| compound | symmetry | theory | ΔH<sub>f</sub> [eV per atom] | lab value |
|---|---|---|---|---|
| AgInSeS | C2 | r2SCAN+rVV10 | -0.5 | - |
| intermetallic CsCa<sub>3</sub>Ir | P2<sub>1</sub>/c, monoclinic | r2SCAN meta-GGA | -0.2 | - |
| Ba2Pt3Ag8Cd6 | R-3m | r2SCAN meta-GGA | -0.3 | - |
| AlBF<sub>6</sub> | Fm-3m, cubic | r2SCAN meta-GGA | -3.0 | - |
| copper tantalum molybdenum oxide CuTa<sub>12</sub>Mo<sub>11</sub>O<sub>48</sub> | Fmmm, orthorhombic | r2SCAN+U | -2.7 | - |
| silver mercury gallium sulfide AgHg<sub>2</sub>GaS<sub>4</sub> | I-42m, tetragonal | r2SCAN meta-GGA | -0.4 | - |
| Ag<sub>2</sub>Si<sub>3</sub>O<sub>7</sub> | Cmc2<sub>1</sub>, orthorhombic | r2SCAN meta-GGA | -2.3 | - |
| Fe4Pt3Au | P4/mmm | r2SCAN meta-GGA | -0.2 | - |
| Nb2PS2 | P63/mmc | r2SCAN+rVV10 | -1.2 | - |
| NaGa(PO<sub>4</sub>)F | C2/c, monoclinic | r2SCAN meta-GGA | -2.5 | - |
| cesium barium iridium oxide CsBa<sub>3</sub>Ir<sub>6</sub>O<sub>19</sub> | R3, rhombohedral | r2SCAN meta-GGA | -1.4 | - |
| titanium manganese cobalt antimonide TiMn<sub>2</sub>Co<sub>4</sub>Sb<sub>3</sub> | P4<sub>2</sub>/nmc, tetragonal | r2SCAN meta-GGA | -0.3 | - |
| Na2CaCu2GeSiSe6 | P1 | r2SCAN+rVV10 | -0.9 | - |
| magnesium vanadium oxide MgVO<sub>2</sub> | P2/c, monoclinic | r2SCAN meta-GGA | -2.6 | - |
| intermetallic CaIr<sub>2</sub>Be<sub>2</sub> | I4/mmm, tetragonal | r2SCAN meta-GGA | -0.4 | - |
| LiSbO<sub>2</sub> | C2/c, monoclinic | r2SCAN meta-GGA | -1.7 | - |
| magnesium hafnium zirconium nitride Mg<sub>2</sub>HfZrN<sub>4</sub> | R-3m, rhombohedral | r2SCAN meta-GGA | -1.6 | - |
| cadmium aluminum lead arsenide CdAl<sub>3</sub>PbAs<sub>5</sub> | R3m, rhombohedral | r2SCAN meta-GGA | -0.3 | - |
| LuV<sub>31</sub>C<sub>31</sub>H | C2/m, monoclinic | r2SCAN meta-GGA | -0.5 | - |
| Zn3W3O8 | P213 | r2SCAN meta-GGA | -1.8 | - |
| Mn2FeCo3Si2 | Pn-3m | r2SCAN meta-GGA | -0.4 | - |
| B1 MgS | - | HSEsol | -1.6 | formation enthalpy = -351 kJ/mol (rock-salt, 298 K) |
| La<sub>8</sub>Ti<sub>7</sub>IrNb<sub>7</sub>WO<sub>48</sub> | P1, triclinic | r2SCANh | -3.3 | - |
| YBi2CuO4Cl2 | I-4m2 | HSE06 hybrid DFT | -1.8 | - |